Computed values

compound, case, theory, remark, electric quadrupole coupling constant C_Q of the O-17 nucleus [MHz]
amorphous InGaZnO4, "O atom (bonded to 2 In and 1 Ga at 1.90 to 2.17 Å), defect-free, quenched sample 1", HSE06 on r2SCAN geometries, such values missed their lab check; a learned potential made the glass, 5.34